the NbBiO4 (010) surface (space group C2/c, #15) (11.2 Å thick film) was studied in DFT-LDA, where its ionization energy equals 7.7 eV. The (11-20) surface of Y2CN2O2 (space group P-3m1) (5.5 Å film) was studied in DFT (PBEsol), where its ionization energy equals 4.5 eV. The (010) surface of Rb2Na3Br5 (space group C2/m) (4.5 Å film) was studied in HSE12s, where its ionization energy equals 6.7 eV. the YLuO4 (010) surface (space group Cm, #8) (5.4 Å thick film) was studied in TM, where its ionization energy equals 3.8 eV. the LuH2O2Cl (010) surface (space group P21/m, #11) (5.2 Å thick film) was studied in r2SCAN meta-GGA, where its ionization energy equals 7.6 eV. the PdRb2F3Cl (110) surface (space group Amm2, #38) (3.5 Å thick film) was studied in vdW-DF3-opt1, where its ionization energy equals 5.1 eV. Vac_F^{0} (site 3 of 3) in a sheet of MgSb2F8 (33-atom simulation cell) was studied in r2SCAN meta-GGA (remark: doubtful), where its ionization energy equals 5.0 eV. A 2D slab of CdPbI4 (space group C2/m, #12) (layer number N = 1) was studied in HSE06+D3, where its ionization energy equals 6.7 eV. A 2D slab of TiZr2HfS8 (space group Pm, #6) (N = 2 layers) was studied in r2SCAN+D3(BJ), where its ionization energy equals 6.6 eV. the CsGeSbBr6 (11-20) surface (space group P312, #149) (3.6 Å thick film) was studied in HSEsol, where its ionization energy equals 6.5 eV. the Ge2Si3 (001) surface (space group C2/c, #15) (H-terminated 15.5 Å slab) was studied in HSE06 hybrid DFT, where its ionization energy equals 5.0 eV. the InBa2O3Br (100) surface (space group P4/nmm, #129) (10.6 Å thick film) was studied in TASK, where its ionization energy equals 4.6 eV. Within r2SCAN meta-GGA, the CaBa2B2S6 (100) surface (space group C2/m, #12) (9.9 Å thick film) is found to have an ionization energy of 4.4 eV. The (111) surface of Ba2OsH6 (space group Fm-3m) (4.6 Å film) was studied in rVV10, where its ionization energy equals 2.7 eV. A 2D slab of MnS2 was studied in r2SCAN meta-GGA, where its ionization energy equals 6.0 eV. The (11-20) surface of Sr2Zn2GeSn (space group P-6m2) (8.9 Å film) was studied in r2SCAN meta-GGA, where its ionization energy equals 3.6 eV.